Simulation summary

Formula; Symmetry; System; Functional; Remark; Result
Zr5Ga; Cmmm; (110) surface, ending in Zr over Zr and Zr and, on the other side, ending in Zr over Ga; r2SCAN meta-GGA; -; "γ_avg 1.78 J/m²; isotropic part of the mean tensile surface stress 2.0 N/m"
SrB2O4; Pbcn; Ge on B's site, in the growth that favours it most; r²SCAN with HSE06 band edges; further charges may be stable; E_form (E_F at midgap) 1.87 eV
Tl3As2Br9; Cm; -; r²SCAN+rVV10; -; "hull distance 0.0 meV/atom; E_coh 2.58 eV/atom; D_calc 5.66 g/cm3; spin-orbit-corrected formation energy per atom -0.645 eV/atom"
(10-12) AlSiSe3 surface; P-31m, No. 162; a half-occupied layer of Se termination above a half-occupied layer of Se, AlSi, a half-occupied layer of Se and 2 Se; r²SCAN+rVV10; -; theoretical band gap energy at the crystal face 2.00 eV
(110) ZnBeS2 surface; Pna21, No. 33; S termination above Be, from the bulk band edges; r2SCAN meta-GGA; -; E_vac − E_VBM 6.5 eV
Th3P4-type Hf3N4; -; Al replacing Hf, in equilibrium with the phases into which the crystal would decompose; r²SCAN with HSE06 band edges; further charges may be stable; E_form (E_F at midgap) 2.24 eV
(021) CuNiS2 surface; Cmc21, No. 36; a half-occupied layer of S termination above Cu; r2SCAN meta-GGA; -; electron work function 5.7 eV
(10-1) Nb2Se3 surface; P21/m, No. 11; Se termination above Se and Se; r2SCAN meta-GGA; -; outward relaxation of surface Se atoms relative to the slab center -0.07 angstrom
LaNiBN; P4/nmm, No. 129; Al at infinite dilution; r2SCAN meta-GGA; it replaces B; "heat of solution ΔH_sol at the solubility limit 1.21 eV; solute relaxation volume 12.1 Å³ per solute atom"
wurtzite AlN; P63mc; C on N's site next to Ca on Al's site; HSE06 hybrid DFT; -; "trap level E_t − E_v (-1/0) 1.37 eV; trap depth E_c − E_t (-1/0) 4.22 eV; trap level E_t − E_v (-2/-1) 3.29 eV; trap depth E_c − E_t (-2/-1) 2.31 eV"
(001) AuI surface; P42/ncm, No. 138; I termination above 2 Au, from the bulk band edges; HSE06 hybrid DFT; -; E_vac − E_VBM 5.3 eV
(001) SrLa2Ta2N6 surface; I4/mmm, No. 139; N termination above La, from the bulk band edges; r2SCAN meta-GGA; -; E_vac − E_VBM 3.0 eV
Na3SmBr6; R-3, No. 148; Sm self-interstitial; HSE06 hybrid DFT; 4f levels left out; "trap level E_t − E_v (-1/0) 5.35 eV; trap depth E_c − E_t (-1/0) 0.23 eV"
(010) GaIrS surface; Pmn21, No. 31; S termination above Ir; r2SCAN meta-GGA; -; outward relaxation of surface S atoms relative to the slab center 0.14 angstrom
Mg2(SeO3)F2; Pnma; S on F's site; DD-RSH-CAM; further charges may be stable; "trap level E_t − E_v (-1/0) 4.79 eV; trap depth E_c − E_t (-1/0) 4.34 eV"
C16H16O5S; P-1, No. 2; F replacing O, site 2i at 0.1 0.23 0.45, in equilibrium with the phases into which the crystal would decompose; r²SCAN+rVV10 with HSE06 band edges; further charges may be stable; E_form (E_F at midgap) 1.05 eV